Formula & Space group & Case & Method & Remark & Result \\
\hline
Li$_3$AgCl$_3$Br & I4mm, no. 107 & uniaxial strain ∥ [110]: -2% & HSE06@PBE & - & theoretical energy gap 3.9 eV \\
Sr$_2$AlBiO$_6$ & Fm$\bar{3}$m, no. 225 & 9 GPa & HSE06@PBE & - & theoretical direct gap E$_g$,dir 2.512 eV \\
GaAlNP & P3m1, no. 156 & -3% biaxial (0001) strain at constant perpendicular cell length & r2SCAN & - & theoretical energy gap 0.0 eV \\
YSc$_2$AlN$_4$ & I$\bar{4}$m2, no. 119 & - & PET-MAD-S 1.6 (machine-learned potential) & - & volume 12 A^3/atom \\
ordered Pt$_2$Ge$_{0.5}$Si$_{0.5}$ & Pmn2$_1$, no. 31 & - & SevenNet-0 (machine-learned potential) & doubtful: it relaxed to a cell whose proportions differ from the given one's by over 8%; without LO-TO splitting & highest Γ-point phonon frequency 393 cm^-1 \\
ScNbO$_4$ & P$\bar{4}$m2, no. 115 & - & LDA & - & lowest zone-center optical phonon frequency (negative if imaginary) -129.5 cm^-1; mean electronic dielectric constant ε$_∞$ 6.892 \\
stannite Cu$_2$ZnSnS$_4$ & - & +2.25% shear deformation between [110] and [001] & PBEsol & - & strain energy E$_s$ 1.287 meV/atom; shear component of the stress tensor 0.948 GPa \\
PdPt2Se3 & Cmc21 & - & PBEsol & doubtful: it includes the strain energy of another functional's geometry & heat of formation -0.1 eV atom⁻¹ \\
Sb$_2$SeTe$_2$ & - & two-dimensional crystal, +3% uniaxial strain along the shortest lattice vector & PET-OMat-S (machine-learned potential) & - & strain energy E$_s$ 3.827 meV/atom; 2D uniaxial stress σ (positive in tension) 1.311 N/m \\
SnGeSi$_2$O$_8$ & P1, no. 1 & +1.5% strain along [001], no Poisson relaxation & r2SCAN & - & theoretical direct gap E$_g$,dir 4.103 eV \\
HfNbV2O8 & C2/m & +2.4% biaxial strain in the (100) plane, other dimensions held & PBE & doubtful & density of states N(E) averaged over approximately E$_F$ ± 0.4 eV 0.506 states/eV per atom; spin polarization near the Fermi level 99.36 % \\
K$_2$ReF$_4$Cl$_2$ & P4/mmm, no. 123 & 4.5 GPa & vdW-DF-cx & doubtful & density of states N(E) averaged over approximately E$_F$ ± 0.2 eV 0.433 states/eV per atom \\